Crystal	Space group	System	Functional	Remark	Cell volume per atom [Å³/atom]
Ge$_{7}$C	#38	+1.6% equibiaxial strain in (001)	DFT-PBEsol	-	20
NbSiP	P4/nmm	-	TPSS	-	15
Al$_{2}$AsSb	#160	-	DFT-PBEsol	-	26
TaTiGe2Si2	Amm2	-	PET-MAD-S 1.6 (machine-learned potential)	-	15
Ni$_{3}$Pt$_{3}$Co$_{3}$W$_{2}$Mn	#2	-	DFT-PBEsol	doubtful: it relaxed to a cell whose proportions differ from the given one's by over 8%	12
HfCaO$_{3}$	#167	-	DFT-PBEsol	-	13
Pb$_{2}$CdSSe$_{2}$	#36	-	DFT-PBEsol	-	27
AlIn$_{4}$Sb$_{5}$	#160	-	HISS	-	33
PtHfS$_{4}$	#164	-	r²SCAN+D3(BJ)	-	20
GaCuPt$_{2}$	#123	-	DFT-HSE06	-	14
TiAg$_{2}$CaS$_{4}$	#82	-	OFR2	-	24
Sc$_{3}$As$_{2}$S	#71	at p = 10 GPa	MS-B86bl	-	18